Simulation summary

PBEsol run on pyrochlore La2Zr2O7, Sc(La) center, substituted fraction x = 1/8 finished: substitution energy = 0.67 eV
HSE12s run on CsKNaP (space group P-3m1, #164), (10-10) facet, 9.0 Å thick film finished: electron affinity χ = 1.52 eV
vdW-DF-cx run on PtAu3 (space group Pmm2), Zn substituting for Pt, 1 in 8 finished: electronic density of states near the Fermi level (within about 0.4 eV) = 0.406 states/eV per atom
HSE06 run on Rb3K2CuSb2 (space group R-3m, #166), Ra(Rb) center (next to 3 Cu, 4 K, 4 Rb and 3 Sb), substituted fraction x = 1/12 finished: computed widest gap in the density of states around EF = 1.211 eV, computed energy gap between occupied and unoccupied states = 0.000 eV